When the (010) surface of La3Ga3Ge in Imm2 (4.4 Å film) is calculated with r2SCAN, the ⟨d$_{NN}$⟩ is 2.711 Å, the extent of the slab's atomic coordinates along the surface normal is 3.117 Å and the min. internuclear distance is 2.489 Å.

We ran PBEsol on the (100) RhAgTe$_4$ surface in P2/m, no. 10 (10.2 Å thin film) and found that its density of states within about 0.2 eV of the Fermi energy is 0.446 states/eV per atom.

When the (11-20) surface of AlSnS2 in R-3m (5.2 Å film) is calculated with SCAN+rVV10, the WF is 5.24 eV.

We ran MACE-MPA-0 (machine-learned potential) on As substituting for Pb in galena (PbS) in Fm-3m (1 in 16) and found that its substitutional energy is 1.34 eV.

We ran r2SCAN+D3(BJ) on Ga substituting for Ge ($\mathrm{Ga_{Ge}}$) (site 1 of 2) in SnGeO$_4$ in Pmmm, no. 47 (1 out of 8) and found that its computed largest spacing between adjacent energy levels near the Fermi level is 1.768 eV and its computed electronic gap between occupied and empty levels is 0.000 eV.

When ZnCo$_5$Al$_3$Si$_6$ in C2/m, no. 12 (closely spaced impurity pair) is calculated with SevenNet-l3i5 (machine-learned potential), the E(pair) − E(isolated defects) is 0.150 eV.

We ran LDA on Bi substituting for Te ($\mathrm{Bi_{Te}}$) (site 3 of 3) in In$_2$Sb$_2$Se$_3$Te$_3$ in P1, no. 1 (1 out of 9) and found that its density of states within about 0.4 eV of the Fermi energy is 0.313 states/eV per atom.

We ran HSE06 on the (100) RuRh$_4$Pt$_4$ surface in I4/mmm, no. 139 (8.2 Å thin film) and found that its computed bandgap energy is 0.00 eV.

We ran BEEF-vdW on the (100) Li$_3$ClI$_2$ surface in Imm2, no. 44 (8.6 Å thin film) and found that its VBM depth below vacuum is 6.76 eV.

We ran r2SCAN+D3(BJ) on a two-dimensional crystal of InSbTe$_3$ in P2/m, no. 10 (thickness of 2 layers) (remark: doubtful: the k-mesh, or the interpolation on it, may be too coarse) and found that its density of states within about 0.2 eV of the Fermi energy is 0.348 states/eV per atom.

When CrSbSe in P2$_1$3, no. 198 is calculated with LDA, the maximum spin magnetic moment on a single atom is 3.393 Bohr magnetons.

We ran r2SCAN on Zr$_5$GaIn$_2$ in I4/mcm, no. 140 and found that its ΔH$_f$ is -0.45 eV atom⁻¹.

We ran r2SCAN on TiV2N in P4/nmm and found that its lattice parameter a is 3.023 Å and its unit-cell parameter c is 10.18 Å.

We ran r2SCAN-L on BiSb$_3$S$_2$Se$_2$Te$_2$ in Pm, no. 6 (remark: doubtful: it includes the strain energy of another functional's geometry) and found that its ΔH$_f$ is -0.23 eV atom⁻¹.

We ran MGGAC on V$_3$Mn$_2$Al$_2$ in R$\bar{3}$m, no. 166 (remark: doubtful) and found that its density of states within about 0.4 eV of the Fermi energy is 0.629 states/eV per atom, its spin polarization near the Fermi level is 31.06 % and its maximum spin magnetic moment on a single atom is 3.106 Bohr magnetons.

We ran N12 on Ta3VPt8Ni4 in I222 (remark: doubtful: it includes the strain energy of another functional's geometry) and found that its ΔH$_f$ is -0.54 eV atom⁻¹.

We ran r2SCAN+rVV10 on the (100) surface of CaMgGa2Al in I-4m2 (10.6 Å film) and found that its WF is 4.02 eV.

We ran MS-B86bl on As substituting for Ge ($\mathrm{As_{Ge}}$) (next to 1 Ge, 1 Si and 2 Sn) in Sn$_3$Ge$_3$Si$_4$ in Cm, no. 8 (1 out of 9) (remark: doubtful: it includes the strain energy of another functional's geometry) and found that its substitutional energy is 0.52 eV.

We ran r2SCAN on Mg$_4$AgCu in I422, no. 97 and found that its density of states within about 0.2 eV of the Fermi energy is 0.311 states/eV per atom.

We ran HSE06 on the (100) Sr$_3$Au$_2$In$_7$ surface in C2/m, no. 12 (5.0 Å thin film) and found that its density of states within about 0.2 eV of the Fermi energy is 0.557 states/eV per atom.

We ran HSE06 on the (100) surface of YbCu2Si2 in I4/mmm (7.8 Å film) (remark: doubtful: it includes the strain energy of another functional's geometry) and found that its specific surface energy is 1.41 J m-2.

We ran LDA on Al5P3As2 in C2 (remark: doubtful) and found that its electron effective mass m* is 0.32 mₑ.

When a neutral Sb-site vacancy ($\mathrm{V_{Sb}}$) (site 1 of 2) in Mn$_4$SnSb$_3$ in P$\bar{6}$m2, no. 187 (32 atoms/cell) is calculated with PBEsol, the density of states within about 0.4 eV of the Fermi energy is 0.767 states/eV per atom, the spin polarization near the Fermi level is -31.41 %, the total spin moment m$_s$ of the cell is 46.62 Bohr magnetons and the maximum spin magnetic moment on a single atom is 3.184 Bohr magnetons.

When B substituting for C ($\mathrm{B_{C}}$) in U$_2$RuC$_2$ in I4/mmm, no. 139 (1 out of 10) is calculated with PBEsol, the density of states within about 0.4 eV of the Fermi energy is 1.573 states/eV per atom and the maximum spin magnetic moment on a single atom is 0.000 Bohr magnetons.

We ran mBEEF on the (100) Cd$_2$HgTe$_3$ surface in Pmn2$_1$, no. 31 (9.2 Å thin film) and found that its VBM depth below vacuum is 5.53 eV.

We ran PBEsol on Bi substituting for Hf ($\mathrm{Bi_{Hf}}$) in HfSe in I4$_1$md, no. 109 (1 out of 18) and found that its computed electronic gap between occupied and empty levels is 0.000 eV.

We ran PBEsol on the (110) Y$_4$RuCu$_3$ surface in P4/mmm, no. 123 (4.8 Å thin film) and found that its density of states within about 0.2 eV of the Fermi energy is 0.838 states/eV per atom.

When BaCaIr$_2$N$_2$ in P$\bar{4}$m2, no. 115 is calculated with LDA, the density of states within about 0.4 eV of the Fermi energy is 0.402 states/eV per atom.

We ran LDA on a neutral Al vacancy (next to 4 P) in In5Al2N2P5 in Imm2 (28-atom cell) (remark: doubtful) and found that its total spin moment m$_s$ of the cell is 0.262 Bohr magnetons and its maximum spin magnetic moment on a single atom is 0.073 Bohr magnetons.

When Hf3ZrS8 in R-3m is calculated with r2SCAN+D3(BJ), the energy of mixing ΔE$_{mix}$ (reference states: HfS$_2$ and ZrS$_2$, both in space group R$\bar{3}$m) is 0.762 meV atom⁻¹.

We ran r2SCAN on the (11$\bar{2}$0) Rb$_2$YScS$_4$ surface in P$\bar{3}$m1, no. 164 (7.8 Å thin film) and found that its VBM depth below vacuum is 4.63 eV.

We ran HSE06 on Y$_4$Sb$_3$Bi in Pm$\bar{3}$m, no. 221 and found that its computed electronic gap between occupied and empty levels is 0.000 eV.